{"formula": "Ga1 P1", "sg": "R-3m", "xc": "PET-OMat-S (machine-learned potential)", "energy relative to the zinc blende structure [meV/atom]": 131.9}
{"formula": "H2 O2 Zn1", "case": "freestanding sheet, biaxially strained in plane by +0.5%", "xc": "PBEsol", "energy relative to the unstrained cell [meV/atom]": 0.151, "mean in-plane stress, positive in tension [N/m]": 0.449}
{"formula": "CdZnSe2", "sg": "P-4m2", "case": "+1% biaxial strain in the (001) plane", "xc": "MACE-MPA-0 (machine-learned potential)", "energy relative to the unstrained cell [meV/atom]": 0.759, "mean in-plane stress, positive in tension [GPa]": 0.453}
{"formula": "Cu1 Zr2", "sg": "C2/m", "case": "(010) plane strained biaxially by -1.2%", "xc": "PBEsol", "density of states within about 0.2 eV of the Fermi level [states/eV per atom]": 0.994, "energy relative to the unstrained cell [meV/atom]": 2.727, "mean in-plane stress, positive in tension [GPa]": -2.006}